## Cu2AuSn in R3m, at 2.5 GPa
GGA-PBEsol results
unit-cell parameter a: 4.399 Å
cell length c: 21.98 Å
density ρ: 11.98 g/cm^3
mean distance to the closest neighbouring atom: 2.591 Å
average distance from the Au site to its first coordination shell: 2.888 Å